Simulation summary

crystal; symmetry; system; method; average N 1s binding energy in the initial-state approximation [eV]; range of initial-state N 1s binding energies across sites [eV]
Mg4Ti15ReN20; P4/m; element: N; r2SCAN, initial state alone; 396.69; 1.51
C1 N4 Zr5; R-3m, #166; element: N; r2SCAN, initial state alone; 396.96; 0.12